Compound, Symmetry, System, Method, Result
HgCd2S2Te, P3m1, -, r2SCAN, density 5.971 g/cm³; mean distance to the nearest neighbour 2.595 Å; lattice constant a 4.321 Å; lattice constant c 21.23 Å; mean distance from the Cd site to its 4 nearest neighbours 2.635 Å
LuZrTi2P2, "I4mm, no. 107", +0.75% (001) biaxial strain, MACE-MPA-0 (machine-learned potential), "energy relative to the unstrained cell 1.681 meV/atom; mean in-plane stress, positive in tension 2.052 GPa"